First-principles data

Q: What does TM give for the neutral Ir vacancy (V_Ir) in MgScIrPt [P4mm] (supercell size: 32 atoms)?
A: The density of states within about 0.4 eV of the Fermi energy is 0.309 states/eV per atom.

Task: estimate the PBEsol result for WVO4 [Pmn2_1] (remark: doubtful).
Answer: formation energy -2.22 eV atom⁻¹

Q: What does PBEsol give for Al substituting for Cd in Mg2CdZnTe4 [Amm2] (1 in 4)?
A: The theoretical largest gap near EF is 1.334 eV and the theoretical energy gap between occupied and unoccupied states is 0.000 eV.

Q: What does PBEsol give for Zn3CdSe8 [R-3] (remark: doubtful)?
A: The average high-frequency dielectric constant is 13.59 and the n_avg (long-wavelength limit, mean over directions) is 3.686.

Task: estimate the r2SCAN+SOC result for the (100) facet of BaAl2Sn2 [P4/nmm] (d_slab = 5.1 Å) (remark: doubtful).
Answer: density of states within about 0.2 eV of the Fermi energy 0.373 states/eV per atom

Q: What does HSE06 give for InBi [P2/m]?
A: The theoretical band-gap energy is 0.00 eV.

Q: What does PBEsol give for a (101) film of GdCo2B2 (≈10 Å thick, Co → Fe substitution at the outermost Co sites)?
A: The density of states within about 0.2 eV of the Fermi energy is 0.551 states/eV per atom, the spin polarization near the Fermi level is 7.91 % and the highest spin moment of any atom is 6.989 Bohr magnetons.

Task: estimate the PBEsol result for neutral antisite Mg on the Al sublattice (Mg_Al) in CaMgAl [C2/m] (supercell size: 36 atoms).
Answer: density of states within about 0.4 eV of the Fermi energy 0.580 states/eV per atom

Q: What does HSE06 give for the (010) surface of CdZn3S3Se [Cm] (9.8 Å film)?
A: The E_vac − E_CBM is 3.46 eV.

Q: What does r2SCAN give for the (10-10) facet of Cu2Si [P-62m] (d_slab = 9.9 Å)?
A: The density of states within about 0.2 eV of the Fermi energy is 0.292 states/eV per atom.

Q: What does HSE06 give for W5Mo4 [C2/m]?
A: The density of states within about 0.2 eV of the Fermi energy is 0.361 states/eV per atom.

Task: estimate the PBEsol+U result for Fe2Si8As3P5 [P1].
Answer: absorption edge at α = 10 μm⁻¹ 2.006 eV, reflectance R at λ = 589 nm 47.85 %, refractive index at 589 nm 5.410, k at 589 nm 0.639, refractive index at 193 nm 1.252 and k at 193 nm 3.047

Q: What does r2SCAN give for a (110) film of MgTaPt2 (about 12 Å thick, with Zn for the outermost Mg)?
A: The density of states within about 0.2 eV of the Fermi energy is 0.558 states/eV per atom.

Q: What does PBEsol give for TiPd2Zn [I4/mmm] (remark: doubtful: the average over energy may be far from the value at the Fermi level itself, and can even change the other way)?
A: The density of states within about 0.4 eV of the Fermi energy is 0.719 states/eV per atom.

Q: What does PBEsol give for the (100) surface of Ti6CN2O3 [C2/m] (12.8 Å film)?
A: The density of states within about 0.2 eV of the Fermi energy is 0.453 states/eV per atom.

Task: estimate the r2SCAN result for an As-for-P substitution (As_P) (site 3 of 4) in Ga2Al3P4Sb [Imm2] (1 of 12 replaced).
Answer: lattice parameter along the a axis 3.972 angstrom, lattice parameter b 3.972 angstrom, c 28.08 angstrom, avg. dopant–NN distance (4 neighbors) 2.453 angstrom and ΔV_atom/V_atom 0.736 %